Simulation summary

zinc manganese oxide (Zn<sub>3</sub>MnO<sub>4</sub>) in No. 47 by HSE06 (remark: doubtful) → hole mass (harmonic mean over directions) 0.933 m_e
C20H8N2S4 in P21, at 3 GPa by rVV10 (remark: doubtful) → hole mass (harmonic mean over directions) 1.485 m_e